DFT results

Calculations on the (021) surface plane of tungsten(VI) oxide (WO3) (P212121) (on: cation) with r²SCAN+U yield a cation-site H2O adsorption energy of -1.52 eV, a cation-site NH3 adsorption energy of -1.72 eV and an adsorption energy difference (H2O minus NH3) at a metal or metalloid cation site of 0.20 eV.
With r²SCAN+U, we obtain for the (121) surface of PdTi9O20 (I-4) (on: cation) a cation-site H2O adsorption energy of -1.36 eV, a cation-site NH3 adsorption energy of -2.07 eV and an adsorption energy difference (H2O minus NH3) at a metal or metalloid cation site of 0.70 eV.
Calculations on the (11-1) surface plane of hafnium titanate (HfTiO4) (P2/c) with r2SCAN (remark: with the H2O split) yield a cation-site H2O adsorption energy of -1.59 eV and an adsorption energy difference (H2O minus NH3) at a metal or metalloid cation site of -0.06 eV.
With r²SCAN+U, we obtain for the (11-20) surface plane of NiPtO3 (R3c) (on: cation) (remark: with the H2O split) a cation-site H2O adsorption energy of -2.55 eV and an adsorption energy difference (H2O minus NH3) at a metal or metalloid cation site of -0.07 eV.